Computed values

r²SCAN predicts that V₅WMn₄ intermetallic (P4/mmm) has a states at Fermi level with spin-orbit coupling of 0.45 per eV per atom and a cohesive energy with spin-orbit coupling of 4.54 eV/atom.

r²SCAN gives MgPtCuAu (Pmmm) a states at Fermi level with spin-orbit coupling of 0.19 per eV per atom.